HSE06 ΔSCF on r2SCAN geometries predicts that an In atom (with a share of the trapped electrons; neighbours O at 2.11, 2.16, 2.36, 2.38 and 2.50 Å; nearest metal In at 2.90 Å; 2.1 Å from the defect) at an O vacancy (charge 0; the missing O was bonded to 3 In; nearest metals In at 1.7 Å, In at 2.1 Å, In at 2.5 Å, In at 3.1 Å and In at 3.1 Å) in amorphous indium gallium zinc oxide with an atomic ratio of In:Ga:Zn = 4:1:1 (remark: not checked against measurements; a learned potential made the glass; it may ionize in a larger cell) has an In 3d BE shift vs. mean In BE of the defect-free film of -0.32 eV.
HSE06 ΔSCF on r2SCAN geometries gives an In atom (neighbours O at 2.03, 2.08, 2.09 and 2.20 Å; nearest metal Zn at 3.10 Å; 2.44 Å from the defect) at an O vacancy (charge +2; the missing O was bonded to 1 In, 1 Ga and 1 Zn; nearest metals Zn at 2.3 Å, In at 2.4 Å, Ga at 2.6 Å, In at 3.0 Å and In at 3.2 Å) in amorphous indium gallium zinc oxide with an atomic ratio of In:Ga:Zn = 2:3:1 (remark: not checked against measurements; a learned potential made the glass; includes a lasting rearrangement of the glass; without the cell's charged background, about 0.2 eV higher per unit of positive charge) an In 3d BE shift vs. mean In BE of the defect-free film of 1.18 eV.
PBEsol ΔSCF on r2SCAN geometries predicts that Mg on In's site next to a vacancy of P in zinc-blende InP [F-43m] (charge 0, atom: In with 3 P at 2.60 to 2.66 Å and 1 In at 3.23 Å, 2.1 Å from the defect) (remark: such values missed their lab check, which had only other elements; one k-point can split like atoms by about 0.3 eV) has a ΔBE(In 3d) vs. defect-free bulk of -0.06 eV.
HSE06 ΔSCF gives an In atom (bonded to 5 O at 2.05 to 2.21 Å; 5.7 Å from the defect's centre; 3.4 Å into the amorphous InGaZnO4 from the interface) at an O vacancy with added H (charge +3; 0.6 Å into the amorphous InGaZnO4 from the interface) in a stack of amorphous SiO2 on amorphous InGaZnO4 (model 2) (remark: atoms' shifts narrowly missed their lab check; one small model of the interface; includes a wider rearrangement of the stack; atoms move off their sites; the passivant doesn't stay bonded at the defect) an In 3d core-level shift relative to the same atom in the defect-free structure of 0.78 eV.
LAK ΔSCF on r2SCAN geometries predicts that an In atom (neighbours O at 2.07, 2.10, 2.25, 2.25, 2.26 and 2.39 Å; nearest metal Zn at 3.14 Å) in amorphous indium gallium zinc oxide with an atomic ratio of In:Ga:Zn = 10:1:1 (defect-free, quenched sample 7) (remark: not checked against measurements; a learned potential made the glass) has an In 3d BE shift vs. mean In BE of the defect-free film of 0.14 eV.
LAK ΔSCF on r2SCAN geometries gives an In atom (neighbours O at 2.09, 2.13, 2.18 and 2.24 Å; H at 1.79 Å; nearest metal Ga at 2.99 Å; 1.79 Å from the defect) at an O vacancy holding two H (charge 0; as two H on metals; the missing O was bonded to 2 In, 1 Ga and 1 Zn; nearest metals In at 2.0 Å, Ga at 2.3 Å, Zn at 2.6 Å, In at 2.6 Å and Zn at 3.5 Å) in low-density a-InGaZnO4 (ρ = 4.75 g/cm³) (remark: not checked against measurements; a learned potential made the glass; includes a lasting rearrangement of the glass) an In 3d BE shift vs. mean In BE of the defect-free film of 0.35 eV.
r2SCAN ΔSCF predicts that an In atom (neighbours O at 2.03, 2.04, 2.06 and 2.11 Å; nearest metal In at 3.24 Å; 2.44 Å from the defect) at an O vacancy (charge +2; the missing O was bonded to 1 In and 2 Ga; nearest metals In at 2.4 Å, Ga at 2.9 Å, In at 3.3 Å, Ga at 3.4 Å and Ga at 3.5 Å) in amorphous In-Ga oxide (In:Ga = 1:1) (remark: not checked against measurements; a learned potential made the glass; includes a lasting rearrangement of the glass; without the cell's charged background, about 0.2 eV higher per unit of positive charge) has an In 3d BE shift vs. mean In BE of the defect-free film of 0.28 eV.
LAK ΔSCF on r2SCAN geometries gives an In atom (with a share of the trapped electrons; neighbours O at 2.08, 2.15 and 2.16 Å; nearest metal In at 2.83 Å; 4.87 Å from the defect) at interstitial H (charge -1; as a hydroxyl; nearest metals Zn at 2.4 Å, In at 2.7 Å, In at 2.8 Å, In at 2.8 Å and Ga at 3.4 Å) in amorphous indium gallium zinc oxide with an atomic ratio of In:Ga:Zn = 4:2:3 (remark: not checked against measurements; a learned potential made the glass; it may ionize in a larger cell; metals trap two of the electrons, and in HSE06 such forms are almost never as stable as charge +1; includes a lasting rearrangement of the glass; without the cell's charged background, about 0.2 eV higher per unit of positive charge) an In 3d BE shift vs. mean In BE of the defect-free film of -0.50 eV.
HSE06 ΔSCF on r2SCAN geometries predicts that an In atom (with a share of the trapped electrons; neighbours O at 2.14, 2.23 and 2.45 Å; H at 1.97 Å; nearest metal In at 3.24 Å; 1.52 Å from the defect) at an O vacancy with one H 3.1 Å away (charge -1; as H on metal; the missing O was bonded to 3 In; the metals nearest to the vacant site are In at 1.5 Å, In at 2.1 Å, In at 2.4 Å, Zn at 2.4 Å and In at 3.6 Å) in indium zinc oxide (amorphous, 2 In per 1 Zn) (remark: not checked against measurements; a learned potential made the glass; it may ionize in a larger cell; metals trap two of the electrons, and in HSE06 such forms are almost never as stable as charge +1; includes a lasting rearrangement of the glass; without the cell's charged background, about 0.2 eV higher per unit of positive charge) has an In 3d BE shift vs. mean In BE of the defect-free film of -0.26 eV.
r2SCAN ΔSCF predicts that an In atom (neighbours O at 2.06, 2.08 and 2.14 Å; H at 1.82 Å; nearest metal In at 3.33 Å; 1.82 Å from the defect) at an O vacancy holding two H (charge 0; as two H on metals; the missing O was bonded to 3 In; nearest metals In at 2.2 Å, In at 2.3 Å, In at 2.4 Å, In at 3.2 Å and In at 3.2 Å) in a-In2O3 (remark: not checked against measurements; a learned potential made the glass) has an In 3d BE shift vs. mean In BE of the defect-free film of 0.19 eV.
r2SCAN ΔSCF on HSE06 geometries gives an In atom (bonded to 6 O at 2.12 to 2.25 Å; 4.1 Å from the defect's centre; 4.1 Å into the amorphous InGaZn4O7 from the interface) at a Zn vacancy with added H (charge -1; 1.4 Å into the amorphous InGaZn4O7 from the interface) in a stack of a-HfO2/a-InGaZn4O7 stack (remark: atoms' shifts narrowly missed their lab check; one small model of the interface; includes a wider rearrangement of the stack; the passivant doesn't stay bonded at the defect) an In 3d core-level shift relative to the same atom in the defect-free structure of -0.58 eV.
HSE06 ΔSCF gives an In atom (bonded to 6 O at 2.06 to 2.41 Å; 2.3 Å from the defect's centre; 5.4 Å into the amorphous InGa3Zn2O8 from the other interface) at an O vacancy (charge 0; 6.5 Å into the amorphous InGa3Zn2O8 from the interface) in a stack of a-Al2O3/a-InGa3Zn2O8 stack (remark: atoms' shifts narrowly missed their lab check; one small model of the interface) an In 3d core-level shift with respect to the mean binding energy in the interior of a-InGa3Zn2O8 without the defect of 0.19 eV.
LAK ΔSCF on r2SCAN geometries gives an In atom (neighbours O at 2.10, 2.21, 2.23, 2.35 and 2.40 Å; H at 1.81 Å; nearest metal Zn at 2.95 Å; 1.81 Å from the defect) at an O vacancy with one H 2.2 Å away (charge -1; as H on metal; the missing O was bonded to 2 In and 1 Zn; the metals nearest to the vacant site are In at 1.6 Å, Zn at 1.7 Å, In at 2.4 Å, Ga at 3.3 Å and In at 3.5 Å) in amorphous indium gallium zinc oxide with an atomic ratio of In:Ga:Zn = 3:1:1 (remark: not checked against measurements; a learned potential made the glass; it may ionize in a larger cell; metals trap two of the electrons, and in HSE06 such forms are almost never as stable as charge +1; without the cell's charged background, about 0.2 eV higher per unit of positive charge) an In 3d BE shift vs. mean In BE of the defect-free film of -0.16 eV.
r2SCAN ΔSCF on HSE06 geometries gives an In atom (bonded to 6 O at 2.09 to 2.38 Å; 2.3 Å from the defect's centre; 2.8 Å into the amorphous InGa3Zn2O8 from the interface) at interstitial H (charge +1; 0.9 Å into the amorphous InGa3Zn2O8 from the interface) in a stack of a-HfO2/a-InGa3Zn2O8 stack (remark: atoms' shifts narrowly missed their lab check; one small model of the interface) an In 3d core-level shift relative to the same atom in the defect-free structure of 0.45 eV.
HSE06 ΔSCF on r2SCAN geometries gives an In atom (with a share of the trapped electrons; neighbours O at 2.14, 2.16 and 2.26 Å; nearest metal Zn at 2.56 Å; 3.63 Å from the defect) at interstitial H (charge -1; as a hydroxyl; nearest metals Zn at 2.3 Å, Zn at 2.4 Å, Ga at 2.6 Å, Zn at 2.6 Å and In at 3.0 Å) in amorphous indium gallium zinc oxide with an atomic ratio of In:Ga:Zn = 1:3:6 (remark: not checked against measurements; a learned potential made the glass; metals trap two of the electrons, and in HSE06 such forms are almost never as stable as charge +1; includes a lasting rearrangement of the glass; without the cell's charged background, about 0.2 eV higher per unit of positive charge) an In 3d BE shift vs. mean In BE of the defect-free film of -0.16 eV.
HSE06 ΔSCF on r2SCAN geometries gives the metal atom (of those within 4 Å) whose 1s level changes most at interstitial H (charge +1) in amorphous In-Ga oxide (In:Ga = 1:2) (remark: not checked against measurements; a learned potential made the glass; without the cell's charged background, about 0.2 eV higher per unit of positive charge; some sites aren't minima in HSE06; some sites include a lasting rearrangement of the glass) an In 3d binding energy minus its mean value in the defect-free film (averaged over 11 In sites) of 0.11 eV, a lower end of the range of In 3d binding-energy shifts ΔEb at 11 In sites (zero at the In mean of the film without defects) of -0.23 eV, a shift in In 3d core-electron binding energy (ΔCEBE) from the In average of the film without defects, maximum of 11 indium sites of 0.58 eV, a ΔEB(In 3d) relative to the In average in the defect-free film (mean of the 3 sites coordinated to 5 O) of 0.25 eV and a ΔEB(In 3d) relative to the In average in the defect-free film (mean of the 7 sites coordinated to 6 O) of 0.01 eV.
r2SCAN ΔSCF gives an In atom (neighbours O at 2.17, 2.18, 2.18, 2.22, 2.22 and 2.43 Å; nearest metal In at 3.09 Å; 3.34 Å from the defect) at interstitial H (charge +1; as a hydroxyl; nearest metals Ga at 2.4 Å, Zn at 2.4 Å, Ga at 2.9 Å, Zn at 3.0 Å and In at 3.3 Å) in amorphous indium gallium zinc oxide with an atomic ratio of In:Ga:Zn = 2:1:2 (remark: not checked against measurements; a learned potential made the glass; without the cell's charged background, about 0.2 eV higher per unit of positive charge) an In 3d BE shift vs. mean In BE of the defect-free film of 0.46 eV.
HSE06 ΔSCF gives an In atom (bonded to 5 O at 2.10 to 2.39 Å; 2.5 Å from the defect's centre; 1.1 Å into the bixbyite In2O3 from the interface) at an O vacancy (charge +2; 0.1 Å into the amorphous Al2O3 from the interface) in a stack of amorphous Al2O3 on cubic bixbyite In2O3(001) (remark: atoms' shifts narrowly missed their lab check; one small model of the interface; includes a wider rearrangement of the stack) an In 3d core-level shift relative to the same atom in the defect-free structure of 1.34 eV.
PBEsol ΔSCF on HSE06 geometries predicts that an In atom (bonded to 4 O at 2.09 to 2.15 Å and 1 F at 2.24 Å; bonded to the added F; 0.7 Å into the amorphous Al2O3 from the interface) at an O vacancy with added F (charge +1; 1.2 Å into the amorphous In3GaZn2O8 from the interface) in a stack of a-Al2O3/a-In3GaZn2O8 stack (remark: atoms' shifts narrowly missed their lab check; one small model of the interface; includes this model's interface dipole) has an In 3d core-level shift with respect to the mean binding energy in the interior of a-In3GaZn2O8 without the defect of 1.05 eV, an initial-state part of ΔEB(In 3d) w.r.t. the mean EB of interior sites in amorphous In3GaZn2O8 with the defect absent of 0.72 eV and an In 3d final-state shift, referenced to the mean peak position in the interior of the pristine amorphous In3GaZn2O8 of 0.33 eV.
HSE06 ΔSCF on r2SCAN geometries predicts that the metal atom (of those within 4 Å) whose 1s level changes most at interstitial H (charge +1) in amorphous indium gallium zinc oxide with an atomic ratio of In:Ga:Zn = 1:2:1 (remark: not checked against measurements; a learned potential made the glass; without the cell's charged background, about 0.2 eV higher per unit of positive charge; some sites include a lasting rearrangement of the glass) has a lower end of the range of In 3d binding-energy shifts ΔEb at 10 In sites (zero at the In mean of the film without defects) of 0.02 eV, a shift in In 3d core-electron binding energy (ΔCEBE) from the In average of the film without defects, maximum of 10 indium sites of 1.05 eV, a ΔEB(In 3d) relative to the In average in the defect-free film (mean of the 4 sites coordinated to 5 O) of 0.67 eV, a ΔEB(In 3d) relative to the In average in the defect-free film (mean of the 5 sites coordinated to 6 O) of 0.18 eV, a Zn 2p binding energy minus its mean value in the defect-free film (averaged over 13 Zn sites) of 0.29 eV and a lower end of the range of Zn 2p binding-energy shifts ΔEb at 13 Zn sites (zero at the Zn mean of the film without defects) of -0.39 eV.
HSE06 ΔSCF on r2SCAN geometries predicts that an In atom (with a share of the trapped electrons; neighbours O at 2.08, 2.13, 2.16 and 2.19 Å; nearest metal In at 2.90 Å; 4.51 Å from the defect) at interstitial H (charge -1; as a hydroxyl; nearest metals Ga at 2.4 Å, In at 2.5 Å, In at 2.8 Å, In at 3.0 Å and In at 3.6 Å) in amorphous In-Ga-Zn oxide (In:Ga:Zn = 3:2:1) (remark: not checked against measurements; a learned potential made the glass; it may ionize in a larger cell; metals trap two of the electrons, and in HSE06 such forms are almost never as stable as charge +1; without the cell's charged background, about 0.2 eV higher per unit of positive charge) has an In 3d BE shift vs. mean In BE of the defect-free film of -0.34 eV.